Formula; System; Method; Remark; Result
otherwise clean GaP(110); "reaction Ga(C2H5)2* → GaC2H5* + H* + C2H4(g) (β-hydride elimination; the group's β H atom goes to a surface Ga atom that is three or more bonds from its site) at two bonded surface atoms (Ga-H and P-Ga(C2H5)2), simulation cell of area 1.25 nm²"; HSE06-D3(BJ)//r2SCAN+rVV10; its k-points omit Γ, so the gap may be too wide; energy of the slab's lowest unoccupied state relative to the vacuum level after reaction and removal of any gas-phase product -3.15 eV
(111) surface of germanium with every outermost atom terminated by a single hydrogen atom; etch step (*Ge)SiH2(OH) + HCl(g) → *GeH + SiH2Cl(OH)(g) (HCl breaking the last Si-Ge back bond), in-plane cell area of 1.25 nm²; HSE06-D3(BJ)//r2SCAN+rVV10; its k-points omit Γ, so the gap may be too wide; slab LUMO energy vs. vacuum after reaction, with any gas-phase product removed -3.06 eV
α-cristobalite SiO₂(101) with 4.9 Si-CH₃ per 100 Å²; etch step (*O)3Si(CH3) + HF(g) + H2O(g) → (*O)3SiF + CH4(g) + H2O(g) (HF replacing CH3, with H2O as the proton's relay), in-plane cell area of 1.63 nm²; HSE06-D3(BJ)//r2SCAN+rVV10; -; slab LUMO energy vs. vacuum after reaction, with any gas-phase product removed -0.78 eV
β-Si₃N₄(0001) surface with 6.0 NH₂/nm² and 6.0 NH/nm²; "reaction N-Zr(NH2)2(NMe2)* + NH3 → N-Zr(NH2)3* + HNMe2 (co-reactant's ligand exchange; following N-H* + Zr(NMe2)4 → N-Zr(NMe2)3* + HNMe2 and then N-Zr(NMe2)3* + NH3 → N-Zr(NH2)(NMe2)2* + HNMe2 and then N-Zr(NH2)(NMe2)2* + NH3 → N-Zr(NH2)2(NMe2)* + HNMe2; the grafted Zr is bonded to one N, one NH and one NH2 of the surface), simulation cell of area 1.50 nm²"; HSE06-D3(BJ)//r2SCAN+rVV10; -; energy of the slab's lowest unoccupied state relative to the vacuum level after reaction and removal of any gas-phase product -1.00 eV
OH-functionalized amorphous InGaZnO₄ (6.9 groups/nm²); reaction O-H* + InEt3 → O-InEt2* + C2H6 (first ligand exchange), simulation cell of area 1.16 nm²; HSE06-D3(BJ)//r2SCAN+rVV10; one patch of a glass that a learned potential made; energy of the slab's lowest unoccupied state relative to the vacuum level after reaction and removal of any gas-phase product -3.52 eV
(2×1)-reconstructed Si(100) surface with each dimer atom capped by a single I; etch step (*Si)2(*SiI)SiI + H2O(g) → (*Si)2(*SiI)Si(OH) + HI(g) (H2O replacing I), in-plane cell area of 1.18 nm²; HSE06-D3(BJ)//r2SCAN+rVV10; "includes the strain of a crowded layer; its k-points omit Γ, so the gap may be too wide"; slab LUMO energy vs. vacuum after reaction, with any gas-phase product removed -4.00 eV
H-covered AlN(000-1); "reaction Zn(C2H5)2(g) + H* → ZnC2H5* + C2H6(g) (exchange with a surface group; the molecule's C atom bonds to the surface group's H atom, and the rest of the molecule stays on the surface) at a surface N atom, H on three top atoms in four, 1.00 nm² cell"; r2SCAN+rVV10; its k-points omit Γ, so the gap may be too wide; energy of the slab's lowest unoccupied state relative to the vacuum level after reaction and removal of any gas-phase product -1.07 eV
Al₀.₅Ga₀.₅N(0001) covered with H; reaction H* + H* → H2(g) (recombinative desorption) at two neighbouring top atoms (Ga-H and Ga-H), three-quarter H coverage of the outermost atoms, 1.02 nm² cell; HSE06-D3(BJ)//r2SCAN+rVV10; "its k-points omit Γ, so the gap may be too wide; one random arrangement of the alloy"; energy of the slab's lowest unoccupied state relative to the vacuum level after reaction and removal of any gas-phase product -3.90 eV